{"compound": "Ba3ZrTi2O9", "space_group": "Amm2", "system": "-1% biaxial strain in the (001) plane", "method": "PET-OMAD-S (machine-learned potential)", "elastic strain energy [meV atom⁻¹]": 2.832, "average of the two in-plane principal stresses (tension taken as positive) [GPa]": -3.453}
{"compound": "SnCu₂S₃", "space_group": "#9", "system": "-1% isotropic strain within the (001) plane", "method": "DFT (PBEsol)", "elastic strain energy [meV atom⁻¹]": 1.919, "average of the two in-plane principal stresses (tension taken as positive) [GPa]": -1.422}
{"compound": "ZnGaInO₄", "space_group": "#160", "system": "(0001)-plane biaxial strain: +2.4%, cell clamped out of plane", "method": "DFT (PBE)", "remark": "doubtful", "elastic strain energy [meV atom⁻¹]": 13.72}
{"compound": "L12 MnNi₃", "space_group": "#221", "system": "(111)-plane biaxial strain: +1%, cell clamped out of plane", "method": "MACE-MPA-0 (machine-learned potential)", "elastic strain energy [meV atom⁻¹]": 3.212, "average of the two in-plane principal stresses (tension taken as positive) [GPa]": 4.375}
{"compound": "CdZrO3", "space_group": "R3c", "system": "+1% biaxial strain in the (10-10) plane, other dimensions held", "method": "MACE-MPA-0+D3(BJ) (machine-learned potential)", "elastic strain energy [meV atom⁻¹]": 2.881, "average of the two in-plane principal stresses (tension taken as positive) [GPa]": 3.400}
{"compound": "TaLaBa₂O₆", "space_group": "#12", "system": "+1% isotropic strain within the (001) plane", "method": "DFT (PBEsol)", "elastic strain energy [meV atom⁻¹]": 1.621, "average of the two in-plane principal stresses (tension taken as positive) [GPa]": 1.735}
{"compound": "AgNO3", "space_group": "R3c", "system": "+2% uniaxial strain along [0001], other dimensions held", "method": "DFT (PBEsol)", "elastic strain energy [meV atom⁻¹]": 0.269, "axial stress under uniaxial loading (tensile positive) [GPa]": 0.831}
{"compound": "ScZnInO4", "space_group": "R3m", "system": "+4.5% shear strain between [0001] and [11-20]", "method": "DFT-LDA", "elastic strain energy [meV atom⁻¹]": 4.159, "shear stress τ [GPa]": 2.408}
{"compound": "SnHfSi₂O₈", "space_group": "#3", "system": "+2% isotropic strain within the (010) plane", "method": "r2SCAN meta-GGA", "elastic strain energy [meV atom⁻¹]": 6.848, "average of the two in-plane principal stresses (tension taken as positive) [GPa]": 5.289}
{"compound": "ReNaO₄", "space_group": "#88", "system": "+1.2% isotropic strain within the (001) plane", "method": "MACE-MPA-0 (machine-learned potential)", "elastic strain energy [meV atom⁻¹]": 0.345, "average of the two in-plane principal stresses (tension taken as positive) [GPa]": 0.310}
{"compound": "farringtonite Mg₃P₂O₈", "system": "under +4.5% shear between [100] and [010]", "method": "DFT (PBE)", "elastic strain energy [meV atom⁻¹]": 3.107, "shear stress τ [GPa]": 1.738}
{"compound": "ZnTe", "space_group": "#216", "system": "(001)-plane biaxial strain: +3.6%, cell clamped out of plane", "method": "PET-OMAD-S (machine-learned potential)", "elastic strain energy [meV atom⁻¹]": 22.19, "average of the two in-plane principal stresses (tension taken as positive) [GPa]": 3.285}
{"compound": "trigonal Te", "space_group": "P3121", "system": "-1% uniaxial strain along [1-100]", "method": "r2SCAN+D4", "elastic strain energy [meV atom⁻¹]": 0.184, "axial stress under uniaxial loading (tensile positive) [GPa]": -0.174}
{"compound": "CO₂", "space_group": "#5", "system": "-1.5% isotropic strain within the (001) plane", "method": "DFT (PBEsol)", "elastic strain energy [meV atom⁻¹]": 4.155, "average of the two in-plane principal stresses (tension taken as positive) [GPa]": -4.417}
{"compound": "AlIn₄P₅", "space_group": "#160", "system": "-2% isotropic strain within the (0001) plane", "method": "DFT (PBE)", "elastic strain energy [meV atom⁻¹]": 9.233, "average of the two in-plane principal stresses (tension taken as positive) [GPa]": -2.916}
{"compound": "Co₄Fe", "space_group": "#12", "system": "+3% strain along the [100] axis, no transverse cell relaxation", "method": "PET-OMat-S (machine-learned potential)", "elastic strain energy [meV atom⁻¹]": 10.02, "axial stress under uniaxial loading (tensile positive) [GPa]": 9.235}
{"compound": "HgCdPBr", "space_group": "#25", "system": "ε_[010] = +1%, uniaxial", "method": "DFT (PBEsol)", "elastic strain energy [meV atom⁻¹]": 0.743, "axial stress under uniaxial loading (tensile positive) [GPa]": 0.864}
{"compound": "ZnCdMg₂O₄", "space_group": "#156", "system": "(11-20)-plane biaxial strain: +3.6%, cell clamped out of plane", "method": "PET-OMat-S (machine-learned potential)", "elastic strain energy [meV atom⁻¹]": 24.82, "average of the two in-plane principal stresses (tension taken as positive) [GPa]": 7.725}
{"compound": "Cd₇S₃Se₂Te₂", "space_group": "#44", "system": "-0.5% isotropic strain within the (010) plane", "method": "Stillinger-Weber (force field)", "elastic strain energy [meV atom⁻¹]": 0.456, "average of the two in-plane principal stresses (tension taken as positive) [GPa]": -0.523}
{"compound": "W₂ZnCdO₈", "space_group": "#3", "system": "-0.8% isotropic strain within the (100) plane", "method": "DFT (PBE)", "elastic strain energy [meV atom⁻¹]": 0.968, "average of the two in-plane principal stresses (tension taken as positive) [GPa]": -1.476}
{"compound": "Hf2P", "space_group": "P-62m", "system": "+3% biaxial strain in the (0001) plane, other dimensions held", "method": "MACE-MPA-0 (machine-learned potential)", "elastic strain energy [meV atom⁻¹]": 31.72, "average of the two in-plane principal stresses (tension taken as positive) [GPa]": 8.740}
{"compound": "YScIn2N4", "space_group": "Cm", "system": "+1% biaxial strain in the (100) plane", "method": "DFT (PBE)", "elastic strain energy [meV atom⁻¹]": 2.732, "average of the two in-plane principal stresses (tension taken as positive) [GPa]": 3.464}
{"compound": "Ga₂HfCo₂", "space_group": "#139", "system": "ε_[001] = -1%, uniaxial", "method": "SevenNet-l3i5 (machine-learned potential)", "elastic strain energy [meV atom⁻¹]": 0.220, "axial stress under uniaxial loading (tensile positive) [GPa]": -0.472}
{"compound": "zinc-blende CdS", "space_group": "F-43m", "system": "-2% biaxial strain in the (001) plane", "method": "DFT (PBEsol)", "elastic strain energy [meV atom⁻¹]": 3.335, "average of the two in-plane principal stresses (tension taken as positive) [GPa]": -1.027}
{"compound": "CHfSiO₆", "space_group": "#1", "system": "+1% isotropic strain within the (100) plane", "method": "DFT (PBEsol)", "elastic strain energy [meV atom⁻¹]": 1.640, "average of the two in-plane principal stresses (tension taken as positive) [GPa]": 2.413}
{"compound": "LaPbAlTiO6", "space_group": "F-43m", "system": "+3% uniaxial strain along [001], other dimensions held", "method": "DFT (PBEsol)", "elastic strain energy [meV atom⁻¹]": 8.781, "axial stress under uniaxial loading (tensile positive) [GPa]": 8.248}
{"compound": "GaVC2", "space_group": "P3m1", "system": "-1% biaxial strain in the (0001) plane", "method": "DFT (PBEsol)", "elastic strain energy [meV atom⁻¹]": 2.191, "average of the two in-plane principal stresses (tension taken as positive) [GPa]": -2.947}
{"compound": "CrPdO₂", "space_group": "#12", "system": "(001)-plane biaxial strain: +2%, cell clamped out of plane", "method": "PET-OMat-S (machine-learned potential)", "remark": "doubtful", "elastic strain energy [meV atom⁻¹]": 8.715, "average of the two in-plane principal stresses (tension taken as positive) [GPa]": 5.797}
{"compound": "WTe₂", "system": "two-dimensional crystal, uniaxially strained in-plane by +0.8%, normal to a shortest lattice vector", "method": "PW91", "elastic strain energy [meV atom⁻¹]": 0.593, "in-plane uniaxial stress (+ tensile, − compressive) [N/m]": 0.659}
{"compound": "GaInSb₂", "space_group": "#156", "system": "ε_[11-20] = -1.2%, uniaxial", "method": "DFT-LDA", "elastic strain energy [meV atom⁻¹]": 0.927, "axial stress under uniaxial loading (tensile positive) [GPa]": -0.835}
{"compound": "BaTiSi3O9", "space_group": "P-6c2", "system": "+0.5% biaxial strain in the (10-10) plane", "method": "r2SCAN meta-GGA", "elastic strain energy [meV atom⁻¹]": 0.381, "average of the two in-plane principal stresses (tension taken as positive) [GPa]": 1.182}
{"compound": "hcp Co", "space_group": "P63/mmc", "system": "+1.2% biaxial strain in the (0001) plane", "method": "SevenNet-0 (machine-learned potential)", "elastic strain energy [meV atom⁻¹]": 2.258, "average of the two in-plane principal stresses (tension taken as positive) [GPa]": 2.897}